Calculated properties

crystal & space group & case & method & remark & result \\
\hline
Sb in place of one Si atom 2.7 Å below the Si-terminated hexagonal MoSi2(10-11) surface & - & - & r2SCAN+rVV10 on rescaled rev-vdW-DF2 geometries & the same calculation in rev-vdW-DF2 missed its lab check on pure metals & substitution energy of Sb for Si (Sb referenced to gas-phase SbH$_3$ minus 3/2 H$_2$, Si to solid Si) 0.60 eV; E$_{seg}$ (vs. equivalent site 4.5 Å deep, negative when this site is preferred) -0.24 eV \\
a-In–Ga–Zn–O with cation ratio In:Ga:Zn = 2:3:1 & - & O atom (bonded to 3 In and 1 Zn; 2.78 Å from the defect) at interstitial H (charge -1; as H on metal; nearest metals Ga at 1.7 Å, In at 1.9 Å, Ga at 2.8 Å, Ga at 3.0 Å and Ga at 3.0 Å) & HSE06 on r2SCAN geometries & such values missed their lab check; a learned potential made the glass; usually not the lowest form at this charge & ¹⁷O C_Q 3.05 MHz \\
amorphous In-Ga oxide (In:Ga = 1:2) & - & O atom (bonded to 1 In and 2 Ga; 2.90 Å from the defect) at interstitial H (charge -1; as H on metal; nearest metals Ga at 1.5 Å, Ga at 2.8 Å, Ga at 3.0 Å, Ga at 3.3 Å and In at 3.4 Å) & DFT (r2SCAN) & such values missed their lab check; a learned potential made the glass; usually not the lowest form at this charge & ¹⁷O C_Q 4.95 MHz; EFG asymmetry parameter η 0.54 \\
Si–O bond-breaking reaction of the SiO$_2$ model cluster SiF$_3$-OSi(OH)$_3$ with AcOH in water & - & 1 M etchant, 3 more waters treated explicitly, associative channel & PBE0-D3(BJ)/SMD//B3LYP-D4 & this method missed its lab check & G$_{rel}$ of the product complex (25 °C, reference: infinitely separated reactants) 32.2 kJ mol⁻¹ \\
amorphous CaMgSi2O6 & - & one H2O molecule, at one cell's lowest site, centred 0.99 Å from the nearest atom of the undisturbed glass, closest contact H to O 1.41 Å & r2SCAN+rVV10 & not checked against measurements; a learned potential made the glass; bonds of the glass change; for the intact gas, which may also react with the glass & solution energy (relative to the free gas, negative if bound) -1.28 eV; vibrational zero-point contribution to the solution energy E$_{sol}$ 0.10 eV \\
a-In-Zn-O (cation ratio In:Zn = 1:3) & - & Zn atom (bonded to 4 O; 3.42 Å from the defect) at an O vacancy (charge 0; the missing O was bonded to 2 In and 1 Zn; nearest metals In at 2.0 Å, In at 2.1 Å, Zn at 2.6 Å, Zn at 2.8 Å and Zn at 3.4 Å) & DFT (r2SCAN) & not checked against measurements; a learned potential made the glass; it may ionize in a larger cell; with the core hole its sign may differ & Zn 1s BE shift (initial state only) vs. mean Zn BE of the defect-free film -0.06 eV; Zn 1s BE shift (initial state only, same atom, defective minus pristine) 0.01 eV \\
hexagonal gallium nitride & - & complex formed by a calcium atom occupying a gallium lattice site and the nitrogen vacancy, lowest formation energy configuration for each q & DFT (r2SCAN) & not checked against measurements & P$_{min}$ (q = +1, E$_F$ at VBM), lowest principal value of the elastic dipole tensor P$_{ij}$ (P > 0 for expansion) 9.6 eV; intermediate principal value of the elastic dipole tensor (positive = expansive) for charge state +1, Fermi level at the VBM 14.5 eV; most positive principal value of the elastic dipole tensor for charge state +1, Fermi level pinned at the VBM (positive for an expansive defect) 16.4 eV \\
the gas-phase protolysis ZrHF3 + H2 → ZrH2F2 + HF & - & - & PBE0-D3(BJ)//ωB97X-D3(BJ) & the same calculation in ωB97M-V missed its lab check on transition metals' reaction enthalpies & ΔH$_r$(T = 298 K) 216.1 kJ mol⁻¹ \\
scandium trialuminide (Al$_3$Sc) & Pm$\bar{3}$m, no. 221 & bismuth impurity atoms dissolved, element-rich limits at μ$_i$ = μ$_i$(pure element) or where a vacancy formation energy reaches zero, other compounds neglected & PBEsol on r2SCAN geometries & the same calculation in r2SCAN missed its lab check & equilibrium activation energy for diffusion by the Al vacancy mechanism, relative to its most stable site (Al-rich limit) 2.16 eV; Sc-rich equilibrium activation enthalpy of diffusion via V_Al, with its most stable site as the zero of energy 1.53 eV \\
amorphous SiOCN with 11 at.% H (Si$_{40}$O$_{40}$N$_{18}$C$_{10}$H$_{14}$ model) & - & reaction Si-N + HBr → Si-Br + H-N of one molecule with one Si-N bond, at a typical bond of length 1.74 Å, where the Si under attack has 3 O and 1 N neighbors and the departing N has 1 H and 2 Si, at 107° and 139° to the bond & r2SCAN+rVV10 & not checked against measurements; the glass is a bond-switching model & encounter complex energy relative to the infinitely separated molecule and glass -0.47 eV \\
monoclinic hafnium oxide & - & complex formed by a tantalum atom occupying a hafnium lattice site and a zirconium atom occupying a hafnium lattice site, charge 0, spin 1/2, about C1 symmetry, nucleus: Hf with 7 O at 2.04 to 2.25 Å, 3.42 Å from the atom with the most spin & r2SCAN on HSE06 geometries & - & site spin magnetisation (Voronoi-cell integration) 0.011 electrons \\
monoclinic zirconia & - & complex formed by a fluorine atom occupying an oxygen lattice site and a niobium atom occupying a zirconium lattice site, charge 0, spin 1, on the O site with 3 Zr at a mean 2.09 Å, about C1 symmetry, nucleus: F with 2 Zr at 2.15 to 2.26 Å and 1 Nb at 2.22 Å, part of the defect, 2.22 Å from the atom with the most spin & hybrid DFT (HSE06) & in a test radical the isotropic part was over 25% off the all-electron value & isotropic ¹⁹F hyperfine coupling constant -1.40 MHz; anisotropic ¹⁹F hyperfine constant b (A∥ = a + 2b) 10.3 MHz \\
As at the Σ5 symmetric tilt grain boundary with [001] tilt axis and (310) GB plane in bcc Mo & - & 1 solute atom per 0.78 nm² & DFT (r2SCAN) & not checked against measurements & solute segregation energy at the fracture surface, lowest-energy site of both surfaces, relative to a substitutional site in bulk Mo (negative means attraction to the surface) -3.37 eV \\
β-gallium oxide & - & complex formed by a calcium atom occupying a gallium lattice site and a nitrogen atom occupying an oxygen lattice site, charge +3, spin 1/2, on the O site with 3 Ga at a mean 1.91 Å and the Ga site with 6 O at a mean 2.00 Å, about C1 symmetry, nucleus: O with 1 N at 1.33 Å and 1 Ga at 2.02 Å, 1.33 Å from the atom with the most spin & hybrid DFT (HSE06) & - & principal component of A(¹⁷O) with the smallest absolute value 11.3 MHz; ¹⁷O HFC principal value A$_{ii}$ (second largest in magnitude) 13.8 MHz; largest-magnitude principal value of the ¹⁷O hyperfine tensor -75.7 MHz; core contribution to the ¹⁷O Fermi contact term 22.3 MHz \\
adsorbate-free Ru(0001) & - & band of the skeletal bend at C bonded to two C and O (mixed with the rock of CH3 bonded to C; the 2nd highest in wavenumber of 4 such; 2 modes per cell) at the reacting site after the step Cu(acac)2 → Cu(acac)* + acac*, simulation cell of 1.0 nm² & r2SCAN+rVV10 & such values missed their lab check in r2SCAN+rVV10; the product may have lower forms & lower end of the band's harmonic frequency range 494 cm^-1; maximum harmonic wavenumber among the band's modes 520 cm^-1 \\
α-alumina & - & sodium atom occupying an aluminum lattice site, total magnetic moment 3 μB for q = +1 and 2 μB for q = 0 & HISS & the spin is unsure; this method missed its lab check & (+/0) thermodynamic transition level above the valence band edge 1.25 eV; (+/0) thermodynamic transition level below the conduction band edge 8.20 eV \\
zincblende gallium phosphide & F$\bar{4}$3m, no. 216 & complex formed by an oxygen atom occupying a phosphorus lattice site and an oxygen atom occupying a phosphorus lattice site, charge -2, atom: Ga with 2 O at 1.97 to 1.99 Å and 2 P at 2.40 to 2.43 Å, 2.0 Å from the defect & r2SCAN ΔSCF & such values missed their lab check, which had only other elements; one k-point can split like atoms by about 0.3 eV; it probably gave Ga-O's shift in GaAs the wrong sign & Ga 2p core-electron binding energy shift (ΔCEBE) relative to the pristine lattice -0.37 eV \\
titanium disilicide (TiSi$_2$) & Cmcm, no. 63 & silver impurity atoms dissolved, element-rich limits at μ$_i$ = μ$_i$(pure element) or where a vacancy formation energy reaches zero, other compounds neglected & RPBE on r2SCAN geometries & the same calculation in r2SCAN missed its lab check & Ti-rich equilibrium activation enthalpy of diffusion via V_Si, with its most stable site as the zero of energy 0.85 eV; equilibrium activation energy for diffusion by the Si vacancy mechanism, relative to its most stable site (Si-rich limit) 1.54 eV \\
Si(100)-(2×1):H with one H bonded to each Si of every dimer & - & band of the twist of CH2 bonded to C and N (mixed with the rock of CH3 bonded to C; wag of CH2 bonded to C and N; 6 modes per cell) at the reacting site after the step Si-H* + Hf(NEt2)4 → Si-Hf(NEt2)3* + HNEt2, simulation cell of 1.2 nm² & r2SCAN+rVV10 & the product may have lower forms & intensity-weighted mean harmonic frequency 1314 cm^-1 \\
a single Re adatom on Cu(111) & - & - & RPBE & the same calculation in r2SCAN+rVV10 missed its lab check on barriers & activation energy for adatom hopping along the easiest direction 0.017 eV \\
vacant Al site near the interface of SiO$_2$ on both polar faces of Al$_{0.25}$Ga$_{0.75}$N & - & interface 1 (SiO$_2$ against metal-polar (0001) Al$_{0.25}$Ga$_{0.75}$N), 5.8 Å into Al$_{0.25}$Ga$_{0.75}$N, bonded to 4 N & hybrid DFT (HSE06) & one site in one model; the defect moves or rebonds away from this site; not converged with the cell's size; an unsure charge correction; this method missed its lab check & effective correlation energy U_eff at charge state +3 1.03 eV \\
lead substituting for barium at the 180-degree domain wall on (100) in tetragonal BaTiO$_3$ & - & strained to match SrTiO$_3$ in a and b, defect carrying charge 0 at (0, 0, 0) in units of the non-polar parent's lattice vectors, sheet density of one defect per 65 Å² of wall, wall translated with a flat profile & PBEsol on r2SCAN+rVV10 geometries & not checked against measurements & energy barrier for moving the defect-free domain wall over the same wall area 0.335 eV \\
O_i near a-Al$_2$O$_3$ on β-Ga$_2$O$_3$($\bar{2}$01) & - & 0.7 Å into the β-Ga2O3 from interface 1, bonded to 1 Al + 1 Ga + 1 O at charge +1, bonded to 3 Al at charge -2 & DFT (r2SCAN) & one site in one model; the defect moves or rebonds away from this site; its depth differs with its charge; the same calculation in HSE06 missed its lab check & effective correlation energy U_eff at charge state 0 1.67 eV; effective correlation energy U_eff at charge state -1 -0.04 eV \\
CHCCCH adsorbed on Rh(100) & - & - & RPBE//rev-vdW-DF2 & the same calculation in rev-vdW-DF2 missed its lab check on binding energies & harmonic free energy of adsorption at 10 Pa and 200 °C -2.38 eV; harmonic free energy of adsorption at 10 Pa and 300 °C -2.09 eV; harmonic free energy of adsorption at 10 Pa and 400 °C -1.81 eV \\
diplatinum silicide (Pt$_2$Si) & I4/mmm, no. 139 & unsupported nanowire of diameter 0.45 nm with its axis along [001], made, 6 atoms per unit cell, composition Pt$_4$Si$_2$, T = 300 K, transport along the wire axis & PBEsol on rescaled r2SCAN geometries & not checked against measurements; partly reconstructed from the ideal cut & ballistic conductance G with a rigid -0.2 eV shift of the Fermi level 0.999 G₀; ballistic conductance G with a rigid -0.1 eV shift of the Fermi level 0.933 G₀; ballistic conductance G with a rigid +0.1 eV shift of the Fermi level 2.75 G₀; ballistic conductance G with a rigid +0.2 eV shift of the Fermi level 3.98 G₀ \\
one Pd atom filling a single Cu vacancy 1.0 Å beneath the Al-terminated (001) facet of CuAl$_2$ (θ) & - & - & rev-vdW-DF2 & - & height of the palladium atom over the uppermost atoms of the pristine surface -0.85 Å; off-center displacement of Pd 0.13 Å; shortest Pd–Al distance 2.53 Å; shortest Pd–Cu distance 2.61 Å; q$_{Bader}$(Pd) -2.75 e; greatest distance moved by a host atom 0.14 Å \\
zincblende gallium arsenide & F$\bar{4}$3m, no. 216 & complex formed by a silicon atom occupying a gallium lattice site and the gallium vacancy, charge -1, spin 1/2, about C1 symmetry, nucleus: As with 4 Ga at 2.45 to 2.48 Å, 4.08 Å from the atom with the most spin & DD-PBE0 on HSE06 geometries & - & site spin magnetisation (Voronoi-cell integration) 0.041 electrons \\
isolated Sb adatom at the B-type step (triangular microfacet) on Pt(111) & - & - & DFT (PBEsol) & - & nearest-neighbor Pt distance at the step foot 2.65 Å; adatom Bader charge at the step's foot 0.76 e; magnitude of the Hirshfeld-partitioned spin moment at the step foot 0.00 μ_B \\
(101)-oriented alpha-cristobalite SiO$_2$ with 4.9 Q3 Si-OH surface sites per nm² & - & band of the symmetric C-H stretch of CH2 bonded to C and N (mixed with the symmetric C-H stretch of CH3 bonded to C; 2 modes per cell) at the reacting site after the step O-SiMe3* + SiH2(NEt2)2 → O-SiH2(NEt2)* + SiMe3(NEt2) (earlier: SiMe3(NMe2) binds at O-H and loses NMe2 as HNMe2), simulation cell of 1.6 nm² & rev-vdW-DF2 & such values missed their lab check in r2SCAN+rVV10; the product may have lower forms & intensity-weighted mean harmonic frequency 2940 cm^-1 \\
the reaction AlH3(N(CH3)3)* → AlH2(N(CH3)3)* + H* on Al-terminated RuAl(100) precovered with 2.5 Me-amd per nm² & - & 1.61 nm² cell, Me-amd: N,N'-dimethylacetamidinate & optB88-vdW//rev-vdW-DF2 & the same calculation in rev-vdW-DF2 missed its lab check on clean surfaces' barriers; any barrier to entering the layer is left out & transition-state level on the energy profile, with the gas-phase reactant as zero -0.87 eV \\
hydroxyl-terminated bixbyite In$_2$O$_3$(111) with 3.4 bridging OH groups per square nanometer & - & Mg atom (in C5H5Mg; bonded to 5 C, and to 2 O of the surface) of the adsorbed product of the step O-H* + MgCp2 → O-Mg(C5H5)* + CpH, adsorbed at a surface density of 0.56 × 10¹⁴ per cm² & HSE06 ΔSCF on r2SCAN+rVV10 geometries & its lab check passed, but had no case like this; its calibration, in a metal, may not carry over; the product may have lower forms & Mg 2p3/2 binding energy (referenced to the vacuum level of the adsorbate-free surface, calibrated to one measured line) 54.68 eV \\
oxygen vacancy with H added, close to the interface between Al$_2$O$_3$ and As-terminated In$_{0.5}$Ga$_{0.5}$As(001) & - & interface 1 (upper In$_{0.5}$Ga$_{0.5}$As(001), As-terminated, against Al$_2$O$_3$) + 5.2 Å into a-Al$_2$O$_3$ & HISS & one site in one model; a lower structure may be missing; not checked against measurements & ΔE(passivation) with H$_2$ molecules as the source or sink of atoms, for ε$_F$ at midgap in In$_{0.5}$Ga$_{0.5}$As (negative values exothermic) -0.56 eV \\